{"formula": "β-Si3N4(0001) with 6.0 NH2 and 6.0 NH per nm²", "case": "band of the bend of NH bonded to two Si (the higher in wavenumber of 2 such; 2 modes per cell) at the reacting site after the step N-H* + SiMe2(NMe2)2 → N-SiMe(NMe2)2* + CH4, 1.5 nm² cell", "xc": "r²SCAN+rVV10", "remark": "not checked against measurements; the product may have lower forms", "infrared intensity (per cell, field normal to the surface) [km/mol]": 110}
{"formula": "process e⁻ + AlH2(OH2) → AlH(OH2)⁻ + H (DEA, gas phase, product anion as loosely associated fragments)", "xc": "CCSD(T)//ωB97X-D3(BJ)", "remark": "not checked against measurements", "thermochemical threshold energy at 0 K [eV]": 2.06}
{"formula": "amorphous SiO2 with 4.1 Si-CH3 groups/nm²", "case": "C atom (bonded to 3 H and N; one of 2 alike) of intact adsorbed 1,3-dimethylimidazol-2-ylidene, at a coverage of 0.69/nm²", "xc": "r²SCAN+rVV10", "remark": "one small patch, and a learned potential made the glass", "shortest bond length C-H [Å]": 1.08, "longest bond length C-H [Å]": 1.09, "bond length C-N [Å]": 1.45, "height above the adsorbate-free surface's top heavy atom [Å]": -1.4}
{"formula": "cubic boron nitride", "case": "boron–nitrogen divacancy (VB–VN), charge -1, spin 1/2, about Cs symmetry, nucleus: N with 4 B at 1.56 to 1.59 Å, 2.45 Å from the atom with the most spin, mean of 2 alike", "xc": "PBEsol on HSE06 geometries", "isotropic ¹⁴N hyperfine coupling a [MHz]": 5.58, "axial ¹⁴N hyperfine coupling b (A∥ = a + 2b) [MHz]": 2.05, "quadrupole coupling eQVzz/h of ¹⁴N [MHz]": 0.08, "net spin on the atom (in its Voronoi cell) [electrons]": 0.033}
{"formula": "t-Hf0.5Zr0.5O2:Ca (P42/nmc) with 6.25% Ca on the cation sublattice and 3.12% charge-compensating V_O on the O sublattice", "case": "in-plane lattice fixed to the polar phase's (111) plane at +2% biaxial strain, most stable orientation of this phase, one Hf15Zr15Ca2O62 special quasirandom structure", "xc": "r²SCAN+rVV10", "remark": "the tetragonal cell is distorted, and is tetragonal only on average", "effective coordination number of O": 3.4, "mean bond length of O [Å]": 2.151}
{"formula": "melt-quenched amorphous InGaZnO4 (quench rate 270 K/ps)", "case": "O atom (bonded to 2 In and 1 Ga; 3.42 Å from the defect) at an O vacancy (charge +2; the missing O was bonded to 1 In, 1 Ga and 1 Zn; nearest metals In at 2.6 Å, Zn at 2.7 Å, Zn at 2.8 Å, Ga at 2.9 Å and In at 3.1 Å)", "xc": "LAK on r²SCAN geometries", "remark": "such values missed their lab check; a learned potential made the glass; includes a lasting rearrangement of the glass", "quadrupole coupling C_Q of ¹⁷O [MHz]": 4.73}
{"formula": "surface reaction SiH3SiH2SiH2(a) → SiH2SiH2(a) + SiH3(a) over Ni-terminated Ni2Si(100) (δ phase, axes b < a < c)", "xc": "optB88-vdW//rev-vdW-DF2", "remark": "the same calculation in rev-vdW-DF2 missed its lab check; an adsorbate has partly split; an earlier saddle may be higher", "activation barrier from the adsorbed reactant [eV]": 0.23}
{"formula": "tetragonal polymorph of HfO2 (P42/nmc) with cerium replacing 12.5% of the host cations", "case": "in-plane lattice fixed to the polar phase's (111) plane at 0% biaxial strain, most stable orientation of this phase, one Hf28Ce4O64 special quasirandom structure", "xc": "LDA", "remark": "the same calculation in r2SCAN+rVV10 missed its lab check; the tetragonal cell is distorted, and is tetragonal only on average", "mean static permittivity (at fixed strain)": 26.7, "static permittivity normal to the film (at fixed strain, with its fourfold axis at about 55° to the film's normal)": 26.5, "lowest principal static permittivity (at fixed strain)": 24.0, "middle principal static permittivity (at fixed strain)": 27.2, "highest principal static permittivity (at fixed strain)": 28.9}